With r²SCAN ΔSCF, we obtain for Ta on Hf's site next to a vacancy of O in HfZrO4 (space group Pc) (polar orthorhombic phase, Hf and Zr in alternate (001) planes, charge +3, on the O site with 2 Hf at 2.13 to 2.25 Å and 2 Zr at 2.13 to 2.26 Å, atom: Ta with 6 O at 1.90 to 2.18 Å, part of the defect) (remark: such values missed their lab check, which had only other elements; the frozen core may make Ta's shifts 10 to 20% too large) a core-level Ta 4f binding-energy shift (relative to Ta on Hf's site at charge +1) of -0.03 eV, an initial-state part of the Ta 4f shift (relative to Ta on Hf's site at charge +1) of -0.14 eV and a final-state (screening) part of the Ta 4f shift (relative to Ta on Hf's site at charge +1) of 0.11 eV.